Calculated properties

crystal; space group; functional; remark; ΔE_f [eV/atom]
Ge2AlTaO6; Pmm2; MACE-MPA-0 (machine-learned potential); -; -2.20
Pb2GeSi7; Imm2; SCAN+rVV10; doubtful: it includes the strain energy of another functional's geometry; 0.22
Sc5GaN6; P2/m; rMS-RPBEl; doubtful: it includes the strain energy of another functional's geometry; -1.46
Y3AgO6; P2/m; r2SCAN; -; -2.92
K4CdP2; R-3m; SCAN; -; -0.46
Nb3Mo4; R-3m; SCAN; doubtful: it includes the strain energy of another functional's geometry; -0.12
Mo6GeSi2; P-62m; HSE06; -; -0.14
NaLiZnGeSe4; Pc; optB88-vdW; doubtful: it includes the strain energy of another functional's geometry; -0.74
LiO8; F222; rVV10; -; -0.45
SrYAl4; F-43m; OFR2; -; -0.39
La2Si2Te; R-3m; PBEsol; -; -1.13
HfZr2TiO8; Cmm2; MACE-MPA-0 (machine-learned potential); -; -3.44